Computed values

TlCoTe₂(011̄3) slab (P3̄m1, trigonal) | DFT (r2SCAN) | work function: 4.2 eV
Sc₂ZnAl(211) slab (Fm3̄m, cubic) | r2SCAN+rVV10 | work function: 3.7 eV
Sc₂MoB₅(111) slab (Cmcm, orthorhombic) | DFT (r2SCAN) | work function: 3.9 eV
TaCuSi(202̄1) slab (P6̄2m, hexagonal) | DFT (r2SCAN) | work function: 4.5 eV
CuTi₃S₆(21̄1̄6) slab (R3̄, rhombohedral) | DFT (r2SCAN) | work function: 5.2 eV
ScTiB₄(0001) slab (P6/mmm, hexagonal) | DFT (r2SCAN) | work function: 3.2 eV
GeIrTe (P213), (110) surface | r2SCAN+rVV10 | work function: 4.8 eV
SnTa₂Se₄(0001) slab (R3̄m, rhombohedral) | r2SCAN+rVV10 | work function: 5.5 eV
ordered Pt₃Ga₀.₅Al₀.₅(110) slab (Fm3̄m, cubic) | DFT (r2SCAN) | work function: 4.8 eV
CsCl-type CaPd(211) slab (Pm3̄m, cubic) | DFT (r2SCAN) | work function: 2.8 eV
V3PN (Cmcm), (130) surface | DFT (PBEsol) | work function: 4.2 eV
LiPd₃H₄(021) slab (Pbam, orthorhombic) | DFT (r2SCAN) | work function: 4.6 eV
SrIr₂As₂(001) slab (I4/mmm, tetragonal) | DFT (r2SCAN) | work function: 1.7 eV
HfZnGa₂(101) slab (P4/mmm, tetragonal) | DFT (r2SCAN) | work function: 4.1 eV
Sc₄AsS₃(100) slab (I4/mmm, tetragonal) | DFT (r2SCAN) | work function: 3.0 eV
Dy₂Ni₂PbSb(112) slab (P4̄m2, tetragonal), non-spin-polarized | DFT (r2SCAN) | work function: 3.7 eV
Sc₃Ru₄Sn(113) slab (P4/mmm, tetragonal) | DFT (r2SCAN) | work function: 4.1 eV
Ga₂Ge₂As(107) slab (I4₁/amd, tetragonal) | DFT (r2SCAN) | work function: 4.4 eV
TiNiSb2 (P-3m1), (01-12) surface, no spin | DFT (PBEsol) | work function: 4.6 eV
half-Heusler MgAgSb(100) slab | DFT (r2SCAN) | work function: 4.1 eV
CaHgSi(100) slab (F4̄3m, cubic) | DFT (r2SCAN) | work function: 3.1 eV
CuCrTe₂(0001) slab (P3̄m1, trigonal) | DFT (r2SCAN) | work function: 5.2 eV
Ta₃Os(102) slab (P4/mmm, tetragonal) | DFT (PBEsol) | work function: 4.7 eV
BaHgSn (P63/mmc), (0001) surface | DFT (r2SCAN) | work function: 1.5 eV